Simulation summary

When FC6H4NH2 adsorbed on a-Al2O3 with a surface OH coverage of 7.2 per nm² (simulation cell cross-section 1.11 nm²) is calculated with transition-state theory on rev-vdW-DF2//r²SCAN+rVV10 (remark: not checked against measurements; one patch of a glass that a learned potential made; the slab has a lower form), the Arrhenius activation energy Ea,des for desorption of the intact molecule, T = 250 °C is 1.16 eV, the log10 k_des (k_des in s⁻¹) for desorption of the intact molecule at 150 °C is 4.5, the log10 k_des (k_des in s⁻¹) for desorption of the intact molecule at 250 °C is 7.2, the log10 k_des (k_des in s⁻¹) for desorption of the intact molecule at 350 °C is 9.0 and the log10 k_des (k_des in s⁻¹) for desorption of the intact molecule at 450 °C is 10.2. When tetrakis(dimethylamido)hafnium adsorbed on a full inhibitor layer of aniline (bound by aniline + OH* → C6H6N* + H2O; 4.2 per nm²), less one molecule per cell, on a-HfO2 with a surface OH coverage of 6.7 per nm² (simulation cell cross-section 1.19 nm²) is calculated with transition-state theory on ωB97M-V//r²SCAN+rVV10 (remark: not checked against measurements; one patch of a glass that a learned potential made; with estimated vibrations), the Arrhenius activation energy Ea,des for desorption of the intact molecule, T = 250 °C is 0.99 eV, the log10 k_des (k_des in s⁻¹) for desorption of the intact molecule at 150 °C is 7.3, the log10 k_des (k_des in s⁻¹) for desorption of the intact molecule at 250 °C is 9.6 and the log10 k_des (k_des in s⁻¹) for desorption of the intact molecule at 350 °C is 11.1. We ran transition-state theory on ωB97M-V//r²SCAN+rVV10 on methoxo(methyl)bis(methylcyclopentadienyl)hafnium adsorbed on a full inhibitor layer of butylphosphonic acid (bound by BuPO3H2 + OH* → PC4H10O3* + H2O; 3.4 per nm²), less one molecule per cell, on a-SiO2 with a surface OH coverage of 4.1 per nm² (simulation cell cross-section 1.45 nm²) (remark: not checked against measurements; a better pose may have been missed; one patch of a glass that a learned potential made; the slab has a lower form; with estimated vibrations) and found that its Arrhenius activation energy Ea,des for desorption of the intact molecule, T = 250 °C is 0.89 eV, its log10 k_des (k_des in s⁻¹) for desorption of the intact molecule at 150 °C is 8.1, its log10 k_des (k_des in s⁻¹) for desorption of the intact molecule at 250 °C is 10.2 and its log10 k_des (k_des in s⁻¹) for desorption of the intact molecule at 350 °C is 11.5. When MoO2Cl2 adsorbed on a full inhibitor layer of acetic acid (bound by AcOH + NH2* → C2H3O2* + NH3; 4.3 per nm²), less one molecule per cell, on a-Si3N4 with 4.3 NH2/nm² and 4.3 NH/nm² (simulation cell cross-section 1.16 nm²) is calculated with transition-state theory on r²SCAN+rVV10 (remark: not checked against measurements; one patch of a glass that a learned potential made; the slab has a lower form; with estimated vibrations), the Arrhenius activation energy Ea,des for desorption of the intact molecule, T = 400 °C is 1.30 eV, the log10 of the pre-exponential factor for molecular desorption in s⁻¹ at 400 °C is 17.6, the log10 k_des (k_des in s⁻¹) for desorption of the intact molecule at 250 °C is 5.0, the log10 k_des (k_des in s⁻¹) for desorption of the intact molecule at 400 °C is 7.9 and the log10 k_des (k_des in s⁻¹) for desorption of the intact molecule at 550 °C is 9.6. When NH3 adsorbed on a full inhibitor layer of acetic acid (bound by AcOH → C2H3O2* + ½ H2; 7.6 per nm²) on clean (0001) surface of ruthenium (simulation cell cross-section 1.57 nm²) is calculated with transition-state theory on r²SCAN+rVV10 (remark: this method missed its lab check on layers' densities and losses; includes a rearrangement of the surface), the Arrhenius activation energy Ea,des for desorption of the intact molecule, T = 250 °C is 0.49 eV, the log10 of the pre-exponential factor for molecular desorption in s⁻¹ at 250 °C is 17.7, the log10 k_des (k_des in s⁻¹) for desorption of the intact molecule at 150 °C is 11.8 and the log10 k_des (k_des in s⁻¹) for desorption of the intact molecule at 250 °C is 12.9. When (cyclopentadienyl)tris(dimethylamido)hafnium adsorbed on a full inhibitor layer of ethanethiol (bound by EtSH → C2H5S* + ½ H2; 6.1 per nm²), less one molecule per cell, on clean (111) surface of copper (simulation cell cross-section 1.48 nm²) is calculated with transition-state theory on optB88-vdW//r²SCAN+rVV10 (remark: not checked against measurements; with estimated vibrations), the Arrhenius activation energy Ea,des for desorption of the intact molecule, T = 250 °C is 0.87 eV, the log10 k_des (k_des in s⁻¹) for desorption of the intact molecule at 150 °C is 8.7, the log10 k_des (k_des in s⁻¹) for desorption of the intact molecule at 250 °C is 10.7 and the log10 k_des (k_des in s⁻¹) for desorption of the intact molecule at 350 °C is 12.0. We ran transition-state theory on r²SCAN+rVV10 on bis(cyclopentadienyl)dimethylhafnium adsorbed on clean (110) surface of tungsten (simulation cell cross-section 1.13 nm²) (remark: the adsorbed molecule has a nearly broken bond) and found that its Arrhenius activation energy Ea,des for desorption of the intact molecule, T = 250 °C is 4.53 eV, its log10 of the pre-exponential factor for molecular desorption in s⁻¹ at 250 °C is 21.2, its log10 k_des (k_des in s⁻¹) for desorption of the intact molecule at 150 °C is -32.7, its log10 k_des (k_des in s⁻¹) for desorption of the intact molecule at 250 °C is -22.4, its log10 k_des (k_des in s⁻¹) for desorption of the intact molecule at 350 °C is -15.4 and its log10 k_des (k_des in s⁻¹) for desorption of the intact molecule at 450 °C is -10.4.